formula; symmetry; system; functional; remark; result
trigonal gallium aluminum arsenide (Ga2AlAs3); P3m1, no. 156; Si substitutional on Ga (Si_Ga) (site 1 of 2), sublattice concentration 1/8; HSE06; -; "computed maximum bandgap in the neighbourhood of the Fermi energy 1.191 eV; computed E_gap (HOMO-LUMO) 0.000 eV"
rhombohedral hafnium niobium carbide (HfNbC2); R-3m, no. 166; Mo substitutional on Nb (Mo_Nb), sublattice concentration 1/7; PET-OMAD-S (machine-learned potential); -; substitutional energy 1.5 eV
monoclinic zirconium titanium tin sulfide (Zr2TiSnS8); C2/m, no. 12; neutral Sn-on-S antisite defect (Sn_S) (next to 1 Sn and 2 Zr), 24-atom simulation cell, with respect to the elemental phases; LDA; doubtful: it includes the strain energy of another functional's geometry; formation energy E_f 0.7 eV
rhombohedral C; R-3m, no. 166; two-dimensional structure, number of layers: 1; LDA; -; cleaving energy 0.2 J/m^2